Simulation summary

formula  symmetry  case  method  result
HgIn4P4S  R3m  substitutional Ga impurity at the In site (site 2 of 4), substituted fraction x = 1/16  DFT-r2SCAN  a 4.158 Å; unit-cell parameter c 51.10 Å; mean dopant–neighbour distance over the 4 closest atoms 2.410 Å; lattice volume change on a per-atom basis -1.203 %
TiMoN2  P-3m1  substitutional C impurity at the N site, substituted fraction x = 1/18  DFT-r2SCAN  substitution energy 1.90 eV